La3Ni8Au [Cm], neutral lanthanum-site vacancy (V_La) (next to 3 Au, 1 La and 12 Ni), cell size N_atoms = 36
functional: DFT (r2SCAN)
average outward movement of the atoms coordinating the defect site: -0.186 Å
largest host-atom relaxation distance: 2.695 Å